With HSE06-D3(BJ) on r2SCAN+rVV10 geometries, we obtain for a bilayer of H-MoSTe (Te-Mo-S from the bottom) on MoSe2 in AbA AbA stacking (stacking listed bottom to top, anions in uppercase, layers strained to a common in-plane lattice constant) (remark: not checked against measurements; sensitive to the layer spacing, which this method didn't relax) an energy relative to AbA BcB stacking of 129.45 meV per unit cell.

Calculations on N trapped at a vacancy of Si in CoSi (P213) (N next to 3 Co, including the vacancy's formation, N taken from N2 gas, removed Si referred to the pure element) with PBEsol on rescaled r2SCAN geometries (remark: not checked against measurements) yield a solution energy (without zero-point energy) of 3.86 eV and a solution energy (with zero-point energy from r2SCAN) of 3.87 eV.

Calculations on Si substitution for Ir at the coincidence-lattice interface between IrAl(110) and O-terminated α-quartz SiO2(0001) (Γ = 1/1.27 atoms/nm², 10:6 interface supercell, twisted by 0°, SiO2 lattice strained 1.4% and -0.6%) with GGA-PBEsol (remark: not checked against measurements; an idealized interface, with no sites tried inside the SiO2; the partner has distorted) yield a segregation energy from a substitutional site in bulk IrAl (negative if bound) (most stable site) of -5.60 eV.

Calculations on substitutional Sb on the Si site 4.5 Å below the Mo/Si-terminated (110) surface of tetragonal MoSi2 with BEEF-vdW on rescaled rev-vdW-DF2 geometries (remark: the same calculation in rev-vdW-DF2 missed its lab check on pure metals) yield a substitution energy (Sb taken from gaseous SbH3 minus 3/2 H2, Si returned to solid Si) of 0.86 eV.

Calculations on the fcc Cu Σ13 (320)[001] symmetric tilt grain boundary containing Ta (solute concentration at the boundary of 1 atom/0.69 nm²) with r²SCAN (remark: this method missed its lab check) yield a segregation energy from a substitutional site in bulk Cu (negative if bound) (most stable site) of -0.80 eV.

With RPBE on r2SCAN+rVV10 geometries, we obtain for a shorted capacitor of polar (Pca21) ZrO2 (111) between Ru(0001) electrodes (6 cation planes thick, hcp Ru strained to fit the film, abrupt single-domain model, polarization counted from cubic fluorite, with 1/2 O removed and 1/2 N added for each outermost cation at its top interface, polarized away from the top interface) (remark: not checked against measurements) a shift of the top interface's electron barrier from the stoichiometric interface's of -0.08 eV.

Calculations on CH2CH2I adsorbed on Rh(111) precovered with 5.0 I per nm² (1.01 nm² cell) with rev-vdW-DF2 (remark: an adsorbed state may be short-lived) yield a shortest bond from adsorbate C to surface Rh of 2.13 Å, a shortest bond from adsorbate I to surface Rh of 2.64 Å, a longest C-H bond length within the adsorbate of 1.10 Å, a C-C bond length within the adsorbate of 1.49 Å and a C-I bond length within the adsorbate of 2.25 Å.

Calculations on Si_{C}-As_{Si} in 4H-CSi (4H polytype, charge -1, on the C site with 4 Si at 1.88 to 1.90 Å and the Si site with 4 C at 1.88 to 1.89 Å, atom: C with 3 Si at 1.83 to 1.87 Å and 1 As at 2.06 Å, 2.1 Å from the defect) with r2SCAN ΔSCF (remark: such values missed their lab check) yield a core-level C 1s binding-energy shift (relative to the same site in the perfect crystal) of -1.14 eV, a core-level C 1s binding-energy shift (relative to the mean over C's sites in the perfect crystal) of -1.11 eV, an initial-state part of the C 1s shift (relative to the same site in the perfect crystal) of -0.62 eV and a final-state (screening) part of the C 1s shift (relative to the same site in the perfect crystal) of -0.52 eV.

With optB88-vdW on rev-vdW-DF2 geometries, we obtain for an ordered monolayer of the amine C6H7N (R-NH2 → RNH2*, R = phenyl) on bare (001) face of tetragonal W2N adopting the β-Mo2N structure (3.64 × 10¹⁴ molecules/cm², 2 per cell) (remark: this kind of calculation missed its lab check; such changes were mostly too negative; noisy by about 0.05 eV; a ring has leant over, and binds through its carbons) a change in work function on coating of -1.95 eV.

Calculations on an In atom (bonded to 5 O; 3.97 Å from the defect) at an O vacancy holding one H (charge -1; as H on metal; the missing O was bonded to 1 In, 2 Ga and 1 Zn; nearest metals Ga at 1.6 Å, Ga at 1.6 Å, Zn at 2.1 Å, In at 2.1 Å and In at 3.7 Å) in amorphous In-Ga-Zn-O (In:Ga:Zn = 2:1:1) with LAK on r2SCAN geometries (remark: such values missed their lab check, which had only other elements; a learned potential made the glass; it may ionize in a larger cell; metals trap two of the electrons, and in HSE06 such forms are almost never as stable as charge +1) yield a quadrupole coupling C_Q of ¹¹⁵In of 199 MHz.

Calculations on interstitial Cl in amorphous InGaZnO4 of low density (5.24 g/cm³) (at a site where it rests at charge -1 as a chloride ion, with Cl bonded to Zn at 2.39 Å, In at 2.79 Å, Fermi level at the conduction band minimum, against ½Cl2) with HSE (remark: a learned potential made the glass; not checked against measurements; one site in one model) yield a formation energy (charge -1) of -1.54 eV.

Calculations on Sc_S in free-standing monolayer 2H-WS2 with rev-vdW-DF2 (remark: not checked against measurements) yield a formation energy when neutral (from hcp Sc and α-S) of 2.33 eV.